Calculations on LaYGa2O6 (I-42m) with MACE-MPA-0 (machine-learned potential) (remark: doubtful: the cell and its end members may not have kept one structure) yield a ΔH_mix relative to LaGaO3 (I4/mcm) and YGaO3 (I4/mcm) of -5.758 meV atom⁻¹.